Simulation summary

Compound & Symmetry & Method & Remark & net magnetic moment μ [Bohr magnetons per atom] \\
\hline
Ba2MnS4 & Fmmm & HSE & not the ground state & 0.0 \\